First-principles data

α-cristobalite SiO2(101) surface with 4.9 single silanol groups per nm², band of the torsion of OH bonded to Si (one mode per cell) at the reacting site after the step O-HfCl(OH)2* + H2O → O-Hf(OH)3* + HCl (earlier: HfCl4 binds at O-H and loses Cl as HCl, then H2O replaces the grafted group's Cl with OH, releasing HCl (twice)), simulation cell of 1.6 nm² / rev-vdW-DF2 (remark: not checked against measurements; the product may have lower forms) / infrared intensity (per cell, field normal to the surface) 26 km/mol